Calculated properties

Within HSE06 on r²SCAN geometries, a Zn atom (bonded to 4 O at 1.93 to 2.02 Å) in amorphous Ga-Zn oxide (Ga:Zn = 1:2) (defect-free, quenched sample 3) (remark: such values missed their lab check; a learned potential made the glass) is found to have a C_Q(⁶⁷Zn) of 25.1 MHz.

A Zn atom (bonded to 4 O; 3.31 Å from the defect) at an O vacancy with one H 2.3 Å away (charge -1; as H on metal; the missing O was bonded to 1 In and 4 Zn; the metals nearest to the vacant site are Zn at 1.5 Å, Zn at 1.7 Å, Zn at 2.0 Å, Zn at 2.4 Å and In at 2.4 Å) in amorphous In-Zn oxide (In:Zn = 1:5) was studied in HSE06 on r²SCAN geometries (remark: such values missed their lab check; a learned potential made the glass; it may ionize in a larger cell; metals trap two of the electrons, and in HSE06 such forms are almost never as stable as charge +1), where its C_Q(⁶⁷Zn) equals -11.2 MHz.

Within r2SCAN, a Zn atom (bonded to 4 O; 3.51 Å from the defect) at interstitial H (charge -1; as H on metal; nearest metals Ga at 1.6 Å, Zn at 2.2 Å, Ga at 2.5 Å, Zn at 2.9 Å and Zn at 3.0 Å) in amorphous GaZnO_x (Ga/Zn = 1/1) (remark: such values missed their lab check; a learned potential made the glass; usually not the lowest form at this charge) is found to have a C_Q(⁶⁷Zn) of -29.6 MHz and an electric field gradient asymmetry parameter of 0.88.

Within LAK on r²SCAN geometries, a Zn atom (bonded to 4 O and 1 H; to 4 O without the defect; 1.83 Å from the defect) at interstitial H (charge -1; as H on metal; nearest metals Zn at 1.5 Å, Zn at 1.8 Å, Zn at 2.1 Å, Zn at 2.7 Å and Zn at 3.1 Å) in amorphous In-Zn oxide (In:Zn = 1:3) (remark: such values missed their lab check; a learned potential made the glass; usually not the lowest form at this charge) is found to have a C_Q(⁶⁷Zn) of -18.4 MHz.

A Zn atom (bonded to 4 O; 2.58 Å from the defect) at an O vacancy holding two H (charge +2; as one H on metal and a hydroxyl; the missing O was bonded to 2 Ga and 1 Zn; nearest metals Ga at 1.7 Å, Zn at 2.0 Å, Ga at 2.9 Å, Zn at 3.0 Å and Ga at 3.3 Å) in amorphous Ga-Zn oxide (Ga:Zn = 1:5) was studied in HSE06 on r²SCAN geometries (remark: such values missed their lab check; a learned potential made the glass), where its C_Q(⁶⁷Zn) equals 17.4 MHz.